Calculated properties

1. substitutional K on the W site in amorphous W₆₄B₂₀N₁₆, averaged over the different sites: PBEsol on r²SCAN geometries (remark: not checked against measurements; a learned potential made the glass) substitution energy relative to bulk K and bulk W 4.92 eV